Computed values

| crystal | space group | case | theory | result |
|---|---|---|---|---|
| Mg₃MoN₄ | Pmn2₁, #31 | (010) biaxial strain, ε = +0.75% | HSE06 | computed energy gap 4.32 eV |
| MgScAlTe₄ | I-4, #82 | - | r²SCAN | average electron effective mass 0.57 m₀ |